UO₂F₂ [R3̄m], freestanding sheet, 3-layer | SOGGA | directionally averaged hole effective mass (harmonic mean) 4.705 m_0
AlBSb₂ [I4̄2d] | r²SCAN | directionally averaged hole effective mass (harmonic mean) 0.271 m_0 | ΔE_mix vs. P42/mnm AlSb and P42/mnm BSb 189.3 meV atom⁻¹
Cs2AgBiCl6 [I4/m] | HSE06 (remark: doubtful) | directionally averaged hole effective mass (harmonic mean) 0.403 m_0
Ag₂AuGaF₆ [C2/m] | r²SCAN | directionally averaged hole effective mass (harmonic mean) 2.426 m_0